K2MoF6 (No. 164)
functional: r²SCAN+U shifted to the HSE06 gap
calculated absorption onset relative to the band gap: 3.25 eV
photon energy hν at the 10 per micron onset of direct absorption: 5.48 eV
α_dir(589 nm): 0.00 per μm
η_max of an ideal 0.5 μm thick solar cell (direct transitions only): 2.0 %

SrGdCuSe3 (Pnma)
functional: r²SCAN+rVV10 shifted to the HSE06 gap
calculated absorption onset relative to the band gap: 0.38 eV
photon energy hν at the 10 per micron onset of direct absorption: 3.14 eV
α_dir(589 nm): 0.065 per μm
η_max of an ideal 0.5 μm thick solar cell (direct transitions only): 13.0 %

SrSn5Te6 (C2/m)
functional: r²SCAN+rVV10 shifted to the HSE06 gap
calculated absorption onset relative to the band gap: 0.25 eV
photon energy hν at the 10 per micron onset of direct absorption: 1.10 eV
α_dir(589 nm): 97 per μm
η_max of an ideal 0.5 μm thick solar cell (direct transitions only): 19.1 %

K3AlBi2 (No. 72)
functional: r²SCAN+rVV10 shifted to the HSE06 gap
calculated absorption onset relative to the band gap: 0.26 eV
photon energy hν at the 10 per micron onset of direct absorption: 1.68 eV
α_dir(589 nm): 19 per μm
η_max of an ideal 0.5 μm thick solar cell (direct transitions only): 22.0 %

Na3LaNp2Se6 (C2/m)
functional: r²SCAN+rVV10 shifted to the HSE06 gap
calculated absorption onset relative to the band gap: 0.48 eV
photon energy hν at the 10 per micron onset of direct absorption: 2.25 eV
α_dir(589 nm): 7.3 per μm
η_max of an ideal 0.5 μm thick solar cell (direct transitions only): 16.8 %

La4Au3O4Cl (No. 38)
functional: r²SCAN shifted to the HSE06 gap
calculated absorption onset relative to the band gap: 0.59 eV
photon energy hν at the 10 per micron onset of direct absorption: 2.12 eV
η_max of an ideal 0.5 μm thick solar cell (direct transitions only): 14.4 %

BaPdO3 (No. 12)
functional: r²SCAN shifted to the HSE06 gap
calculated absorption onset relative to the band gap: 0.17 eV
photon energy hν at the 10 per micron onset of direct absorption: 2.78 eV
α_dir(589 nm): 0.00 per μm
η_max of an ideal 0.5 μm thick solar cell (direct transitions only): 11.2 %

C8H5F3N2O (No. 2)
functional: r²SCAN+rVV10 shifted to the HSE06 gap
calculated absorption onset relative to the band gap: 0.07 eV
photon energy hν at the 10 per micron onset of direct absorption: 3.48 eV
α_dir(589 nm): 0.00 per μm
η_max of an ideal 0.5 μm thick solar cell (direct transitions only): 1.5 %